Computed values

When MnCuP (Pnma) is calculated with DFT (r2SCAN), the Mn 3d contribution to N(E_F) in states per eV per Mn atom is 0.025, the Cu 3d contribution to N(E_F) in states per eV per Cu atom is 0.005 and the P 3p contribution to N(E_F) in states per eV per P atom is 0.013.